Computed values

LaPtIrP2 (I-4m2); vdW-DF-cx; density of electronic states g(E) within roughly 0.2 eV on either side of the Fermi level 0.663 states/eV per atom
Hf6NiGe2 (P-62m), +1% uniaxial strain along [0001], other dimensions held; r2SCAN meta-GGA; density of electronic states g(E) within roughly 0.2 eV on either side of the Fermi level 0.840 states/eV per atom; strain energy Es 1.050 meV per atom; applied uniaxial stress (σ > 0 for tension) 1.631 GPa
Ba4CoCuAg2N2 (I4/mmm); BEEF-vdW; density of electronic states g(E) within roughly 0.2 eV on either side of the Fermi level 0.574 states/eV per atom
Mg2AgAu4 (I4/mmm); TM; density of electronic states g(E) within roughly 0.2 eV on either side of the Fermi level 0.328 states/eV per atom
ThSi2-type YSi2 (I41/amd), +1.5% biaxial strain in the (001) plane, other dimensions held; DFT (PBEsol); density of electronic states g(E) within roughly 0.2 eV on either side of the Fermi level 0.432 states/eV per atom; strain energy Es 4.818 meV per atom; average in-plane normal stress (+ tensile, − compressive) 2.796 GPa
TiSe2 (P6_3mc), +1.6% biaxial strain in (0001), no Poisson relaxation; rVV10; density of electronic states g(E) within roughly 0.2 eV on either side of the Fermi level 0.363 states/eV per atom; strain energy Es 4.785 meV per atom; average in-plane normal stress (+ tensile, − compressive) 2.058 GPa
Ba2N2H (C2/c); BEEF-vdW; density of electronic states g(E) within roughly 0.2 eV on either side of the Fermi level 0.453 states/eV per atom
Ga2AlP2As (P-3m1), cell parameters taken from In2AlP2As; HSE06 hybrid DFT; density of electronic states g(E) within roughly 0.2 eV on either side of the Fermi level 0.326 states/eV per atom
PtAg5 (P4/mmm); DFT (PBEsol); density of electronic states g(E) within roughly 0.2 eV on either side of the Fermi level 0.341 states/eV per atom; Drude plasma energy ħω_p averaged over directions 7.461 eV; intraband plasma frequency ωp (E ∥ ab) 7.781 eV; free-carrier plasma energy in the c direction 6.777 eV; direction-averaged resistivity scaling figure of merit (ρ0λ) 9.293 10⁻¹⁶ Ω m²; in-plane ρ0 × λ (⊥ c) 8.285 10⁻¹⁶ Ω m²
Ag4CaBi2 (R-3m); DFT-LDA; density of electronic states g(E) within roughly 0.2 eV on either side of the Fermi level 0.202 states/eV per atom
NiAu2In (P4/mmm); DFT (PBEsol); density of electronic states g(E) within roughly 0.2 eV on either side of the Fermi level 0.552 states/eV per atom; mean magnitude of the group velocity on the Fermi surface 5.347 10⁵ m/s; Hill shear modulus 34.15 GPa; Hill-averaged Young's modulus 95.44 GPa; single-crystal elastic constant C11 187.9 GPa; single-crystal elastic constant C12 135.7 GPa
InAl4N2As3 (I-4m2); r2SCAN meta-GGA; density of electronic states g(E) within roughly 0.2 eV on either side of the Fermi level 0.097 states/eV per atom
ScMoC2 (P63/mmc); WC; density of electronic states g(E) within roughly 0.2 eV on either side of the Fermi level 0.640 states/eV per atom
hcp Au (P6_3/mmc); DFT-LDA; density of electronic states g(E) within roughly 0.2 eV on either side of the Fermi level 0.304 states/eV per atom; mean magnitude of the group velocity on the Fermi surface 12.82 10⁵ m/s
Pd4S (P-42_1c); r²SCAN+D3(BJ); density of electronic states g(E) within roughly 0.2 eV on either side of the Fermi level 0.485 states/eV per atom
Pt2AgZn (Pmmm); MS0; density of electronic states g(E) within roughly 0.2 eV on either side of the Fermi level 0.363 states/eV per atom; mean magnitude of the group velocity on the Fermi surface 7.659 10⁵ m/s